First-principles data

r²SCAN+rVV10 predicts that gallium monoselenide(210) (Pa-3, cubic) (remark: perhaps lowered by a distortion) has a surface energy of 0.33 J/m^2.
DFT-r2SCAN gives Mn2Ti3Si3(10-11) (P6_3/mcm, hexagonal) a surface energy of 2.23 J/m^2.
DFT-r2SCAN gives Al2CoV(110) (P4/mmm, tetragonal) a surface energy of 2.21 J/m^2.
r²SCAN+rVV10 gives SnGa2Te(11-26) (R3m, rhombohedral) a surface energy of 0.54 J/m^2.
r²SCAN+rVV10 gives rock-salt lead polonide(211) a surface energy of 0.45 J/m^2.
DFT-r2SCAN gives NbTiMg2O5N(011) (P1, triclinic) a surface energy of 1.24 J/m^2.
DFT-r2SCAN gives the (010) surface of AlW3N5 (Pmn21) a surface energy of 2.05 J/m^2.
DFT-r2SCAN gives GaRu3Ge2(103) (P4/mmm, tetragonal) a surface energy of 1.64 J/m^2.
DFT-r2SCAN gives the (001) surface of Pd2Te (Pnma) a surface energy of 0.54 J/m^2.
DFT-r2SCAN gives the (20-1) surface of Li3YMn2Zr2N6 (Cm) a surface energy of 0.89 J/m^2.
DFT-r2SCAN gives the (001) surface of NiPd2Zn (P4/mmm) a surface energy of 1.75 J/m^2.
DFT-r2SCAN gives dihafnium silicide(111) (Pnma, orthorhombic) a surface energy of 2.06 J/m^2.
r²SCAN+rVV10 gives the (201) surface of Ca8FeBi3ON2 (P4/mmm) (remark: perhaps lowered by a distortion) a surface energy of 0.81 J/m^2.
r²SCAN+U+rVV10 gives CuBi3O6(110) (P2/m, monoclinic) a surface energy of 0.58 J/m^2.
DFT-r2SCAN gives ZnRe3Zr2(10-17) (R-3m, rhombohedral) a surface energy of 2.62 J/m^2.
DFT-r2SCAN gives CuNi4Co(021) (Pmmm, orthorhombic) a surface energy of 2.25 J/m^2.
DFT-r2SCAN gives the (210) surface of CuAlSeS (Pna21) (remark: may be polar) a surface energy of 0.55 J/m^2.
DFT-r2SCAN gives manganese ditelluride(120) (Pnnm, orthorhombic) a surface energy of 0.27 J/m^2.
r²SCAN+rVV10 predicts that phosphonium bromide(100) (P4/nmm, tetragonal) has a surface energy of 0.24 J/m^2.
DFT-r2SCAN predicts that the (310) surface of TaNb4Fe4P4 (I4/m) has a surface energy of 2.29 J/m^2.
DFT-PBEsol predicts that TiU(100) (Pmma, orthorhombic) has a surface energy of 2.32 J/m^2.
r²SCAN+rVV10 predicts that the (101) surface of Ag2HgSnTe4 (I-42m) (remark: perhaps lowered by a distortion) has a surface energy of 0.36 J/m^2.
r²SCAN+rVV10 gives the (301) surface of Sb2Te2S (Pnma) a surface energy of 0.21 J/m^2.
DFT-r2SCAN predicts that BiSbCl8(100) (Pnma, orthorhombic) has a surface energy of 0.03 J/m^2.
DFT-r2SCAN gives the (10-12) surface of Pt7Al3O6 (P-3m1) a surface energy of 1.55 J/m^2.
DFT-r2SCAN gives Bi3Pd5Ba(011) (Cmcm, orthorhombic) a surface energy of 0.70 J/m^2.
DFT-r2SCAN gives RuMnSrO5(111) (C2, monoclinic) (remark: may be polar) a surface energy of 0.67 J/m^2.
r²SCAN+rVV10 gives Sn3Li2S4(0001) (R-3m, rhombohedral) (remark: perhaps lowered by a distortion) a surface energy of 0.22 J/m^2.
DFT-r2SCAN predicts that Ta2B2C(20-23) (P-6m2, hexagonal) has a surface energy of 3.20 J/m^2.
r²SCAN+rVV10 gives Ac2O2Se(012) (Pnma, orthorhombic) a surface energy of 1.05 J/m^2.
DFT-r2SCAN predicts that Ge5Si3O16(10-10) (P3_121, trigonal) has a surface energy of 1.27 J/m^2.
DFT-r2SCAN predicts that CoLi2(11-23) (R-3m, rhombohedral) has a surface energy of 0.38 J/m^2.